1. Rb2PtS2 [Immm], on the lattice of K2PtS2: r²SCAN lowest optical phonon at the zone centre (negative if imaginary) 62.47 cm⁻¹, mean electronic relative permittivity 5.146, long-wavelength refractive index (mean over directions) 2.268
2. Ni7Cu [Fm-3m]: r²SCAN lowest optical phonon at the zone centre (negative if imaginary) 143.4 cm⁻¹
3. KBaAs [F-43m]: HSE06 lowest optical phonon at the zone centre (negative if imaginary) 103.9 cm⁻¹
4. YTeI [Pmmn]: HSE06+D3 lowest optical phonon at the zone centre (negative if imaginary) 42.31 cm⁻¹
5. Ca2Al2Se5 [P-3m1]: optB88-vdW lowest optical phonon at the zone centre (negative if imaginary) 37.48 cm⁻¹
6. Ti2RuZn [P4/mmm], -1% uniaxial strain along [001]: PET-OMAD-S (machine-learned potential) lowest optical phonon at the zone centre (negative if imaginary) 146.2 cm⁻¹
7. 27R-SiC [R3m], +3% uniaxial strain along [1-100]: r²SCAN lowest optical phonon at the zone centre (negative if imaginary) 101.6 cm⁻¹
8. Y2O2Te [I4/mmm]: r²SCAN lowest optical phonon at the zone centre (negative if imaginary) 66.38 cm⁻¹
9. Au2Pd2SnSb [R3m]: PET-OMAD-S (machine-learned potential) lowest optical phonon at the zone centre (negative if imaginary) 58.88 cm⁻¹
10. TiSe [P63/mmc], -1% uniaxial strain along [0001]: PBEsol lowest optical phonon at the zone centre (negative if imaginary) 177.1 cm⁻¹
11. AgAuCl4 [C2/c], -2% biaxial strain in the (001) plane: HSE06+D3(BJ) lowest optical phonon at the zone centre (negative if imaginary) 28.44 cm⁻¹
12. Hf2TiTe6 [P-3m1], +1% biaxial strain in the (0001) plane: rVV10 lowest optical phonon at the zone centre (negative if imaginary) 18.63 cm⁻¹